Calculations on Zn₃Mg₃Se₅Te (C2/m) with r²SCAN (remark: doubtful: the gap is so narrow that the bands may be crossed or inverted) yield a theoretical band gap of 0.08 eV. With HSE06+D3, we obtain for ordered Al₀.₅Ga₀.₅Se (Cm) a theoretical band gap of 2.15 eV. Calculations on BaCa3Au6Cu2 (R3m) with HSE06 yield a theoretical band gap of 0.00 eV. With HSE06, we obtain for HfPtS₃Te (P3m1) ([0001] axis strained by +4.5%, remaining dimensions unchanged) a theoretical band gap of 0.82 eV. Calculations on Hf₃Nb₃Pt₂ (Pmm2) (uniaxial strain ∥ [010]: -1.5%) with HSE06 yield a theoretical band gap of 0.00 eV. Calculations on Ca₂Ni₂O₅ (P4/mmm) ((110)-plane biaxial strain: +3.6%, cell clamped out of plane) with HSE06 (remark: doubtful) yield a theoretical band gap of 0.81 eV. Calculations on MAX-phase V₂GaC (+2% equibiaxial strain in (0001)) with TASK yield a theoretical band gap of 0.00 eV. With HSE06, we obtain for Au₃Cu₂ (R3̄m) a theoretical band gap of 0.00 eV. Calculations on Au₈InSn₂ (C2/m) (-0.75% equibiaxial strain in (001)) with HISS yield a theoretical band gap of 0.00 eV. With HSE06, we obtain for Na2BeGeP2 (P3m1) a theoretical band gap of 1.86 eV. Calculations on Cu₂In₂Te₃S (C2) ([001] axis strained by +2.4%, remaining dimensions unchanged) with r²SCAN yield a theoretical band gap of 0.33 eV. With HSEsol, we obtain for Au₄Ge (P4/nbm) a theoretical band gap of 0.00 eV.